First-principles data

Crystal	Case	Method	Remark	Initial-state Zn 1s core-level binding energy shift relative to the Zn average in the defect-free film [eV]	Initial-state Zn 1s core-level binding energy shift relative to the same atom in the defect-free structure [eV]
amorphous GaZnO_x (Ga/Zn = 1/5)	Zn atom (with a share of the trapped electrons; neighbours O at 1.99, 2.01 and 2.09 Å; nearest metal Ga at 2.40 Å; 1.73 Å from the defect) at an O vacancy (charge 0; the missing O was bonded to 1 Ga and 3 Zn; nearest metals Ga at 1.4 Å, Zn at 1.7 Å, Zn at 2.0 Å, Zn at 2.3 Å and Zn at 3.4 Å)	r2SCAN	not checked against measurements; a learned potential made the glass; with the core hole its sign may differ	0.74	0.86
amorphous InZnO_x (In/Zn = 1/2)	Zn atom (neighbours O at 1.98, 1.99, 1.99 and 2.08 Å; H at 1.83 Å; nearest metal Zn at 2.91 Å; 1.83 Å from the defect) at interstitial H (charge -1; as H on metal; nearest metals Zn at 1.8 Å, In at 1.9 Å, In at 2.3 Å, Zn at 2.8 Å and Zn at 3.2 Å)	r2SCAN	not checked against measurements; a learned potential made the glass; usually not the lowest form at this charge; includes a lasting rearrangement of the glass; without the cell's charged background, about 0.2 eV higher per unit of positive charge; with the core hole its sign may differ	0.03	-0.04
amorphous Ga-Zn oxide (Ga:Zn = 1:2)	Zn atom (bonded to 3 O and 1 H; to 4 O without the defect; 2.12 Å from the defect) at an O vacancy holding one H (charge +1; as H on metal; the missing O was bonded to 1 Ga and 3 Zn; nearest metals Ga at 1.7 Å, Zn at 2.2 Å, Zn at 2.3 Å, Zn at 2.6 Å and Zn at 3.4 Å)	r2SCAN	not checked against measurements; a learned potential made the glass; without the cell's charged background, about 0.2 eV higher per unit of positive charge; with the core hole its sign may differ	0.20	0.76
a-InGaZnO (In:Ga:Zn = 2:1:2)	Zn atom (bonded to 4 O; 3.89 Å from the defect) at an O vacancy holding one H (charge +1; as H on metal; the missing O was bonded to 2 In and 1 Zn; nearest metals In at 2.1 Å, Zn at 2.5 Å, Zn at 2.6 Å, In at 2.7 Å and Zn at 3.2 Å)	r2SCAN	not checked against measurements; a learned potential made the glass; without the cell's charged background, about 0.2 eV higher per unit of positive charge; with the core hole its sign may differ	-0.27	-0.28
amorphous GaZnO_x (Ga/Zn = 1/1)	Zn atom (bonded to 4 O; 3.32 Å from the defect) at interstitial H (charge -1; as H on metal; nearest metals Zn at 1.6 Å, Zn at 1.8 Å, Ga at 3.1 Å, Ga at 3.1 Å and Zn at 3.3 Å)	r2SCAN	not checked against measurements; a learned potential made the glass; usually not the lowest form at this charge; without the cell's charged background, about 0.2 eV higher per unit of positive charge; with the core hole its sign may differ	0.19	-0.26